Calculated properties

Ti replacing Hf (next to 2 S and 4 Se) in a sheet of Hf2Zr3S7Se3 (substitution level 1/4) was studied in HSE06 hybrid DFT, where its VBM depth below vacuum equals 6.5 eV.
monoclinic CdSbSe2I (space group C2/m, No. 12) was studied in DFT (PBEsol), where its calculated largest E_g near the Fermi energy equals 1.101 eV and its calculated energy gap between occupied and unoccupied states equals 1.101 eV.
Within MACE-MPA-0 (machine-learned potential), tetragonal MnAl2Ga (space group P42/mnm, No. 136) is found to have a formation energy of -0.2 eV/atom.
Au replacing Ga in chalcopyrite silver selenogallate (substitution level 1/8) was studied in TM (remark: doubtful: the moment doesn't fit the electron count, so bands are partly filled on this k-mesh), where its net spin magnetization integrated over the cell equals 0.532 μB and its largest atomic spin magnetic moment equals 0.057 μB.
hexagonal Mn2Te3 (space group P63/mcm, No. 193) was studied in DFT (PBEsol), where its near-Fermi-level density of states (DOS, window half-width ≈ 0.2 eV) equals 0.798 states/eV per atom, its spin polarization near E_F equals -8.43 %, its modulus of rigidity (Hill average) equals 33.88 GPa, its Young's modulus (Voigt–Reuss–Hill average) equals 79.01 GPa, its elastic constant C11 equals 78.10 GPa and its elastic constant C12 equals 16.49 GPa.
Within PET-MAD-S 1.6 (machine-learned potential), YAu2Ga2 (space group I4/mmm) is found to have a formation energy of -0.6 eV/atom.
Within HSE06 hybrid DFT, the (110) surface plane of monoclinic magnesium pyrovanadate (space group C2/m, No. 12) (thickness t = 10.1 Å) is found to have an avg. NN distance r_NN of 1.753 angstrom, a slab thickness d between the centres of the outermost atoms of 9.463 angstrom and a minimum interatomic distance of 1.671 angstrom.
Within mTASK, Rb4Li4SeSTe2 (space group I4mm) is found to have an effective mass of electrons of 0.51 mₑ.
Sc replacing Y in tetragonal LaY2Pd9 (space group P4/mmm, No. 123) (substitution level 1/4) was studied in r2SCAN+SOC, where its near-Fermi-level density of states (DOS, window half-width ≈ 0.4 eV) equals 0.437 states/eV per atom.
Within HSE06 hybrid DFT, a neutral Al monovacancy (4-fold site) in tetragonal Sr2Au4Al3Ge (space group P-4m2, No. 115) (40 atoms/cell) is found to have a near-Fermi-level density of states (DOS, window half-width ≈ 0.4 eV) of 0.341 states/eV per atom.
Within vdW-DF3-opt2, the (110) surface plane of tetragonal La3Zn2 (space group I4/mmm, No. 139) (thickness t = 7.9 Å) is found to have a surface energy σ of 0.9 J/m^2.
A neutral Ti interstitial in trigonal TiWP2 (space group P-3m1, No. 164) (pure-element reservoirs, 36-atom supercell) was studied in r2SCAN+SOC, where its E_f equals 3.2 eV.
Within DFT (PBEsol), hexagonal La3IrSn3Ge2 (space group P-62m, No. 189) is found to have a mean atomic volume of 24 Å³ per atom.
Ge replacing vanadium in scheelite-type yttrium vanadate (substitution level 1/4) was studied in r2SCAN+D3(BJ)-ATM, where its net spin magnetization integrated over the cell equals 1 μB and its largest atomic spin magnetic moment equals 0.147 μB.
The (101) surface of YMn2Ga4 (space group I4/mmm) (8.0 Å film) was studied in HSEsol (remark: doubtful: it includes the strain energy of another functional's geometry), where its surface energy σ equals 1.0 J/m^2.
Within r2SCAN+SOC, monoclinic LaYSn2 (space group Pm, No. 6) is found to have a mean atomic volume of 30 Å³ per atom.